GaCu2Ba (#166)
functional: RPBE + Boltzmann transport with electron-phonon scattering
remark: the same calculation in r2SCAN missed its lab check
phonon-limited electrical resistivity along a at 295 K: 19.5 μΩ-cm
ρ_c(295 K), phonon-limited: 144 μΩ-cm
295 K lattice-scattering resistivity ρ_ph (harmonic mean over the three principal axes): 27.5 μΩ-cm
electron mean free path λ at 295 K, from the ρλ product and the phonon-limited resistivity: 4.80 nm

amorphous In-Ga-Zn oxide (In:Ga:Zn = 2:3:1), H atom (neighbours Ga at 1.84 Å (which has 4 O), In at 2.03 Å (4 O); nearest O at 2.48 and 2.62 Å) at an O vacancy holding one H (charge 0; as H on metal; the missing O was bonded to 1 In and 2 Ga; nearest metals In at 1.8 Å, Ga at 1.9 Å, Ga at 2.4 Å, Zn at 2.8 Å and In at 3.0 Å)
functional: LAK on r2SCAN geometries
remark: not checked against measurements; a learned potential made the glass; this form is never the stable one in HSE06
isotropic hyperfine coupling a_iso(¹H): 270 MHz
principal value of A(¹H) with the smallest magnitude: 263 MHz
¹H hyperfine coupling tensor principal component (intermediate in magnitude): 266 MHz
principal ¹H hyperfine coupling constant of greatest magnitude: 282 MHz